DFT results

## Sn(100) on SiO2(110) (rutile structure)
r2SCAN+rVV10 results
remark: this method failed a lab check: a work of adhesion's change between two substrates
work of separation: 0.60 J/m²
work of adhesion (at most twice the metal's surface energy): 0.60 J/m²
contact angle: 90 degrees
measured: Sn on SiO2: work of adhesion 0.198 J/m² (1423 K, liquid metal, no Ti added, contact angle)

## Ru(0001) on orthorhombic perovskite-structured SrSnO3(001)
r2SCAN+rVV10 results
remark: the interface didn't stay intact; this method failed a lab check: a work of adhesion's change between two substrates
work of separation: 2.25 J/m²
work of adhesion (at most twice the metal's surface energy): 2.25 J/m²
contact angle: 108 degrees